Simulation summary

[DFT-r2SCAN] KNaAs2O6 [C2/c, monoclinic]: r2SCAN gap without the coupling = 3.77 eV
[DFT-r2SCAN] iron arsenic sulfide (FeAsS) [Pmn21, orthorhombic]: formation energy = -0.3 eV per atom